Calculated properties

At the MS-PBEl level, Ti3InN (Pm-3m) shows a heat of formation of -0.87 eV per atom.
According to r²SCAN, Ag2BaSiSe2Te2 (Fmm2, orthorhombic) has an effective mass of electrons of 0.18 mₑ.
At the SevenNet-0 (machine-learned potential) level, Ir3Hf2Y2 (R-3m, rhombohedral) (remark: doubtful: it relaxed to a cell whose proportions differ from the given one's by over 8%) shows a C44 of 31.40 GPa, a Poisson's ratio (Voigt–Reuss–Hill average) of 0.361, a longitudinal wave velocity of the polycrystalline aggregate of 3.065 km s⁻¹, an aggregate shear-wave velocity V_S of 1.431 km s⁻¹ and a Θ_D (elastic) of 170.8 K.
At the HSE level, CrInBF6 (P1, triclinic) (spiral magnetic structure, 120° turn angle) shows a net magnetic moment μ of 0.00 μ_B/atom.
At the SevenNet-l3i5 (machine-learned potential) level, RhCoFe4 (F-43m, cubic) shows a heat of formation of 0.01 eV per atom.
According to DFT-LDA, C10H6B2F4N4 (C2/m, monoclinic) (under 2 GPa pressure) (remark: doubtful) has a hole conductivity effective mass (directional harmonic mean) of 2.228 mₑ.
According to PET-OMat-S (machine-learned potential), GdCoGe3 (I4mm) has a heat of formation of -0.55 eV per atom.
At the MACE-MPA-0 (machine-learned potential) level, NiAg2Cu2Ir2 (P1) (P1 order with 68% unlike pairs) shows an aggregate shear-wave velocity V_S of 1.894 km s⁻¹ and a Θ_D (elastic) of 262.1 K.
At the rVV10 level, C11H17NO3 (P1) (+0.75% uniaxial strain along [001]) shows a calculated bandgap energy of 4.23 eV.
According to HSE, PbRb2Se2 (Ibam, orthorhombic) has a calculated direct gap E_g,dir of 2.085 eV and a hole conductivity effective mass (directional harmonic mean) of 2.088 mₑ.
According to GGA-PBEsol, Fe3In (P63/mmc) (spins parallel) has a mean atomic volume of 13.3 Å³ per atom.
At the r²SCAN+SOC level, AuW3 (Pm-3n, cubic) (+1.6% [111] uniaxial strain, lateral dimensions fixed) shows an energy relative to the unstrained structure of 4.111 meV per atom and a uniaxial normal stress (compression negative) of 4.982 GPa.